{"formula": "interstitial H in amorphous Sn-Zn-O with an Sn/Zn atomic ratio of 1/1", "case": "structure 3, 155 atoms per cell, EF = EC, μ = ½E(H₂)", "xc": "DD-PBE0", "remark": "a learned potential made the glass; not checked against measurements; includes a lasting rearrangement of the glass", "minimum E_form over sites (q = -1, hydroxyl next to 2 trapped electrons) [eV]": -0.88}
{"formula": "AlCl₂F(ads) → AlCl₂(ads) + F(ads) over F-precovered (11.7 per nm²) Al/Ir-terminated IrAl(110)", "case": "cell cross-section 1.02 nm^2", "xc": "RPBE//rev-vdW-DF2", "remark": "the layer has a lower arrangement that the search missed; the surface itself rearranges; the layer rearranges into a higher form than its reference, and a lower one may exist; may include a further rebuilding of the surface; any barrier to entering the layer is left out; only an estimate, as no saddle converged", "TS energy vs. gas-phase reactant [eV]": 1.21}
{"formula": "clean Al(110) + 2.2 O/nm²", "case": "recoil ejection of O from the surface, 0.90 nm² slab at 0 K, outermost O with 3 bonds to substrate Al, launched at 9.691 eV along the outward normal, single run", "xc": "r2SCAN molecular dynamics", "height gained by the oxygen atom after 5.07 fs [Å]": 0.54, "height gained by the oxygen atom after 10.69 fs [Å]": 1.07, "height gained by the oxygen atom after 16.22 fs [Å]": 1.51, "height gained by the oxygen atom after 24.2 fs [Å]": 2.03, "height gained by the oxygen atom after 33.48 fs [Å]": 2.54, "height gained by the oxygen atom after 44.23 fs [Å]": 3.04}
{"formula": "indium gallium oxide (amorphous, 3 In per 1 Ga)", "case": "O atom (bonded to 2 In and 2 Ga; 3.93 Å from the defect) at an O vacancy (charge 0; the missing O was bonded to 4 In; nearest metals In at 1.8 Å, In at 2.0 Å, In at 2.4 Å, In at 2.6 Å and In at 3.3 Å)", "xc": "HSE06 on r2SCAN geometries", "remark": "such values missed their lab check; a learned potential made the glass; it may ionize in a larger cell", "C_Q (e²qQ/h) of ¹⁷O [MHz]": 3.24}
{"formula": "layer of O adatoms on the Al-terminated (100) surface of NiAl", "case": "cell cross-section 1.0 nm^2", "xc": "optB88-vdW//rev-vdW-DF2", "remark": "not checked against measurements; the surface itself rearranges; may be far too high, as forms that rebuild the surface were set aside", "mean formation energy per adsorbate at 8.0 per nm², against O₂(g) [eV]": -4.80}
{"formula": "the reaction Ru(chd)(CO)3* → Ru(chd)(CO)2* + CO* on Ru(10-15)", "case": "chd: 1,3-cyclohexadiene", "xc": "rev-vdW-DF2", "remark": "this method missed its lab check; the barrier may be far too high, as the path may not begin at the reactant's lowest pose; it probably has a faster way to split", "barrier height from the adsorbed reactant to the transition state [eV]": 0.39}
{"formula": "gaseous Sn(OtBu)", "case": "name: (tert-butoxo)tin", "xc": "G0W0@ωB97X-D3(BJ)//ωB97X-D3(BJ)", "remark": "not checked against measurements", "binding energy of occupied level 1 counted down from the HOMO, degenerate levels counted once [eV]": 6.5, "binding energy of occupied level 2 counted down from the HOMO, degenerate levels counted once [eV]": 9.6, "binding energy of occupied level 3 counted down from the HOMO, degenerate levels counted once [eV]": 10.0, "binding energy of occupied level 4 counted down from the HOMO, degenerate levels counted once [eV]": 10.0, "binding energy of occupied level 5 counted down from the HOMO, degenerate levels counted once [eV]": 11.5, "binding energy of occupied level 6 counted down from the HOMO, degenerate levels counted once [eV]": 12.0}
{"formula": "O interstitial within a freestanding 2H-MoTe₂ monolayer", "xc": "DFT-HSE06", "remark": "a charge is only barely stable", "most positive stable charge state [e]": 0.00, "most negative thermodynamically stable charge [e]": -1}
{"formula": "reaction of the SiGe model cluster SiH(GeH₃)₂-GeH₃ with HF₂⁻ and NH₄⁺ in water that breaks the Si–Ge bond", "case": "3 additional explicit water molecules, 1 M preassociated etchant, associative pathway", "xc": "LC-ωPBE-D3(BJ)/SMD//B3LYP-D4", "remark": "this method missed its lab check", "G_rel of the reactant complex (RC) at 25 °C, with the infinitely separated reactants set to zero [kJ/mol]": 21.7, "Gibbs free energy of the first transition state (Si-F bond formation and 2 H transfers) relative to the separated reactants at 25 °C [kJ/mol]": 79.7, "free energy of intermediate 1 (adduct) at 25 °C with respect to the separated reactants [kJ/mol]": 74.9, "Gibbs energy of the 2nd intermediate with respect to the infinitely separated reactants at 25 °C (bond ruptured, new group attached to the centre) [kJ/mol]": 117.3, "free energy of the H-transfer transition state TS3 relative to the isolated reactants at 25 °C [kJ/mol]": 110.9, "Gibbs free energy change from the separated reactants to the product complex at 25 °C [kJ/mol]": -24.5}
{"formula": "aqueous cleavage of the Si-O bond of Si(OH)3-OB(OH)3⁻ (a cluster model of borosilicate glass) by two HF", "case": "3 additional explicit water molecules, 1 M preassociated etchant, associative pathway", "xc": "PBE0-D3(BJ)/SMD//B3LYP-D4", "remark": "this method missed its lab check; the change with temperature is unreliable", "log10 of the pseudo-first-order Eyring rate constant per bond in s⁻¹ at 80 °C and 1 mol/L preassociated etchant": 2.7}
{"formula": "O vacancy with added H near the amorphous ZrO₂/amorphous Al₂O₃ interface", "case": "within non-crystalline Al₂O₃, 5.2 Å from interface no. 1", "xc": "HISS", "remark": "one site in one model; a nearby site is lower; a lower state of another sort isn't counted; a lower structure may be missing; the passivant doesn't stay bonded at the defect; includes a wider rearrangement of the stack; its depth differs with its charge; not checked against measurements", "detachment energy of hydrogen as a free atom when the Fermi level lies at the valence band edge of amorphous ZrO₂ [eV]": 7.36, "E_bind of H (isolated-atom reference, positive = stable against loss of the atom), EF at mid-gap of amorphous ZrO₂ [eV]": 4.43}
{"formula": "In-Ga-Zn oxide (amorphous, 3:2:1 metal atomic ratio)", "case": "O atom (bonded to 2 In and 1 Ga; 2.39 Å from the defect) at an O vacancy (charge 0; the missing O was bonded to 3 In; nearest metals In at 1.9 Å, In at 1.9 Å, In at 2.5 Å, In at 3.0 Å and Ga at 3.4 Å)", "xc": "DFT-r2SCAN", "remark": "such values missed their lab check; a learned potential made the glass", "C_Q (e²qQ/h) of ¹⁷O [MHz]": 5.80, "ηQ": 0.06}
{"formula": "Si₀.₅Ge₀.₅(100)(2×1) with one Cl per dimer atom", "case": "etch step Cl(g) → Cl (on its neighbour Si), with none of the surface's bonds parted (the first reaction of Cl• near the Si-Si back bond of (*GeCl)(*Si)2SiCl), near the site: one Si atom starts bonded to Si at 2.35, Ge at 2.38, Ge at 2.40, Ge at 2.40 Å, 1.22 nm² cell", "xc": "r2SCAN+rVV10", "remark": "not checked against measurements; its electronic state is in doubt; one random arrangement of the alloy; without the halogen atom's spin-orbit coupling", "reaction energy with the separated reactants as the zero of energy [eV]": -1.81}
{"formula": "the reaction Ti(CH3)Cl3* → Ti(CH2)Cl3* + H* on Al-terminated Al3Ti(110)", "xc": "rev-vdW-DF2", "remark": "this method missed its lab check", "barrier height from the adsorbed reactant to the transition state [eV]": 1.31, "TS energy vs. gas-phase reactant [eV]": -0.94}
{"formula": "oxygen vacancy (V_O) close to the interface between amorphous Al₂O₃ and amorphous SiO₂", "case": "6.1 Å into the amorphous SiO2 from interface 1, total charge 0, reaction: among the atoms of Si-Si + H2O, a step that breaks O-H and forms Si-H", "xc": "r2SCAN+rVV10", "remark": "one path at one site in one model; a more direct path may be much lower; may include a change elsewhere in the stack; the top is that of the reactants' approach, before the bond breaks; the bond breaks after this top; not checked against measurements", "reverse barrier [eV]": 3.47}
{"formula": "Langmuir–Hinshelwood step cyclo[CCHCHCHCHCH](a) + O(a) → cyclo[CCCHCHCHCH](a) + OH(a) over Ir(100)", "xc": "harmonic transition-state theory on optB88-vdW//rev-vdW-DF2", "remark": "the same calculation in rev-vdW-DF2 missed its lab check on barriers; the barrier may be too low, as DFT didn't follow the whole path", "log10 of the forward rate constant in s⁻¹ at 200 °C, per site at unit coverages": 5.3, "log10 of the forward rate constant in s⁻¹ at 300 °C, per site at unit coverages": 6.6, "log10 of the forward rate constant in s⁻¹ at 400 °C, per site at unit coverages": 7.6, "log10 of the backward rate constant in site⁻¹ s⁻¹ at 300 °C and unit coverages": 3.4}
{"formula": "Si3N4 on the polar faces of GaN", "case": "N atom (bonded to 4 Ga at 1.90 to 2.01 Å; 2.3 Å from the defect's centre; 6.0 Å into the GaN from the interface at the N face (000-1) of GaN) at interstitial H (charge -1; 4.6 Å into the GaN from the interface at the N face (000-1) of GaN) in a stack", "xc": "r2SCAN ΔSCF on HSE06 geometries", "remark": "atoms' shifts narrowly missed their lab check; one small model of the interface", "N 1s BE shift (reference: mean line position inside defect-free GaN) [eV]": -0.64}
{"formula": "hydroxylated monoclinic HfO2(-111), with 2.3 terminal OH and 2.3 bridging OH per nm²", "case": "ordered monolayer of the silanetriol C18H40O3Si (O-H* + R-Si(OH)3 → O-Si(OH)2R* + H2O, R = octadecyl), 4.58 molecules per nm², 2 per cell", "xc": "r2SCAN+rVV10 on rev-vdW-DF2 geometries", "remark": "this kind of calculation missed its lab check; such changes were mostly too negative; the silanes aren't cross-linked", "work function change upon coating (vacuum level shift, no band bending) [eV]": 0.01}
{"formula": "additional Cl atom in a-W₂C", "case": "single cell, most stable site, W neighbors at 2.38, 2.44, 2.47, 2.82, 3.04, 3.04 Å, ZPE not included", "xc": "PBEsol on rescaled r2SCAN geometries", "remark": "not checked against measurements; a most stable site has a host atom moved to another place, and a lower one may have been missed; a learned potential made the glass", "lowest site solution energy per atom referenced to gaseous Cl₂ [eV]": 1.56}
{"formula": "a single Fe adatom on Rh(111)", "case": "unreacted with the surface", "xc": "RPBE", "remark": "the same calculation in r2SCAN+rVV10 missed its lab check", "adsorption energy relative to the isolated gas-phase atom (positive = exothermic) [eV]": 3.57}
{"formula": "amorphous SiO₂ terminated with 2.1 OSiMe3 and 2.1 OH per nm²", "case": "C atom (in C5H10O2; bonded to 3 H and C; one of 3 alike) of reacted tBuCOOH (turned into C6H13O2 (with CH3 from the slab, on Si)), surface coverage 0.69 nm⁻²", "xc": "r2SCAN on r2SCAN+rVV10 geometries", "remark": "one small patch, and a learned potential made the glass; the surface is metastable, as it has a lower form; other products may be lower", "C Bader charge (ground state) [e]": 0.00, "Bader charge of C with the core hole (hole charge included) [e]": -1.09, "screening electrons gained by the adsorbate with the core hole (Bader count, which overstates charge transfer)": 0.11, "range of initial-state C 1s core-level shifts among like atoms (max − min) [eV]": 0.15}
{"formula": "anatase (TiO₂)", "case": "N–Al complex (N_{O}–Al_{Ti}), charge +4, C1 symmetry, atom: the defect's N, with 2 O and 1 Ti as neighbours", "xc": "DFT-r2SCAN", "remark": "the structure may be metastable in r2SCAN", "largest eigenvalue of the on-site force-constant matrix (all other atoms held fixed) [eV/Å²]": 56.6, "on-site force constant along the intermediate principal axis (all other atoms fixed) [eV/Å²]": 51.5, "on-site IFC (softest axis, other atoms fixed) [eV/Å²]": 4.79}
{"formula": "V₂N", "sg": "P3̄1m", "case": "substitutional Si impurity at the N site (Si_{N}), lowest-energy inequivalent site, rich limits bounded by the elemental phases or spontaneous vacancy formation, competing compounds not considered", "xc": "DFT-r2SCAN", "remark": "not checked against measurements", "solution energy of Si under V-rich conditions, relative to bulk Si [eV]": 2.27, "solution energy of Si under N-rich conditions, relative to bulk Si [eV]": 5.55}
{"formula": "Ta₄N₃", "sg": "I4/mmm", "case": "substitutional Rh impurity at the N site (Rh_{N}), vacancy-ordered rock-salt structure, lowest-energy inequivalent site", "xc": "RPBE on r2SCAN geometries", "remark": "not checked against measurements", "Rh impurity formation energy, referenced to bulk Rh and N₂ [eV]": 5.84}